| Compound | Case | Functional | Result |
|---|---|---|---|
| second transition state in the aqueous cleavage of the Si-O bond of Si(OSiH3)2F-OSiH3 (a cluster model of SiO2) by water (helped by H2PO4⁻) | 3 further explicit waters, etchant at 1 mol/L, associative path; at this point: H transfer | B3LYP-D4/C-PCM | interatomic distance r(Si-O) for the bond to the departing group 1.686 Å; imaginary frequency magnitude 232 cm^-1 |
| intermediate in the aqueous cleavage of the Si-O bond of SiF3-OSO2OH (a cluster model of SiO2 in sulfuric acid) by HF | 3 further explicit waters, etchant at 1 mol/L, associative path; at this point: adduct | B3LYP-D4/C-PCM | interatomic distance r(Si-O) for the bond to the departing group 1.698 Å |